Q: What does PBEsol give for a neutral Mg vacancy in MgSiAs2 (R-3m) (52-atom cell)?
A: The avg. 1NN radial relaxation around the defect (+ outward, − inward) is 0.041 angstrom and the maximum atomic displacement in the host lattice is 0.093 angstrom.

Q: What does PBE+D3(BJ) give for NbWS4 (No. 8)?
A: The density of states within about 0.2 eV of the Fermi energy is 0.452 states/eV per atom.

Q: What does optB88-vdW give for Bi substituting for Hf (site 4 of 5) in HfSSe (P3m1) (1 in 15) (remark: doubtful: it includes the strain energy of another functional's geometry)?
A: The substitution energy is 4.29 eV.

Q: What does r2SCAN+rVV10 give for r-boron nitride (No. 160)?
A: The electron band mass is 0.48 m_e.